Computed values

## UPd₂Si₂ [I4/mmm], +3.6% biaxial strain in the (001) plane
PBEsol results
net magnetic moment: 0.00 μB/atom

## Sm₂CN₂O₂ [P3̄m1]
PBEsol results
net magnetic moment: 1.43 μB/atom

## potassium cobalt fluoride (KCoF₃) [P4/mmm]
r2SCAN+rVV10 results
net magnetic moment: 0.00 μB/atom

## VSn₃S₄Te₄ [C2]
HSE06 results
net magnetic moment: 0.14 μB/atom

## Fe6Ga2N [P4/mmm], +2.4% biaxial strain in the (001) plane
r2SCAN results
net magnetic moment: 1.66 μB/atom

## Na₃PuO₄ [Fmmm], +3.6% biaxial strain in the (001) plane, other dimensions held
PBEsol results
net magnetic moment: 0.38 μB/atom

## Ce₂Pt₄ZnSn₃ [P4̄m2], -2.25% biaxial strain in the (110) plane, other dimensions held
SOGGA11 results
net magnetic moment: 0.12 μB/atom

## RuFeCoGa [P4/nmm]
PBEsol results
net magnetic moment: 1.03 μB/atom